{"compound": "V_O in a-In-Ga-O (In:Ga = 1:1)", "system": "180-atom sample no. 5", "method": "HISS + transition-state theory with r2SCAN prefactors", "remark": "a learned potential made the glass; not checked against measurements", "log10 of the defect's diffusivity in cm²/s (at 100 °C, Fermi level at the conduction band minimum, with trapping at charge 0)": -19.8, "log10 of the defect's diffusivity in cm²/s (at 200 °C, Fermi level at the conduction band minimum, with trapping at charge 0)": -16.0, "log10 of the defect's diffusivity in cm²/s (at 300 °C, Fermi level at the conduction band minimum, with trapping at charge 0)": -13.6, "log10 of the defect's diffusivity in cm²/s (at 400 °C, Fermi level at the conduction band minimum, with trapping at charge 0)": -11.9}